compound  functional  remark  d-band centre of top-layer Zr relative to the Fermi level [eV]
Al(111) with one in four surface atoms substituted by Zr  r²SCAN+rVV10  the added element's arrangement is assumed  1.21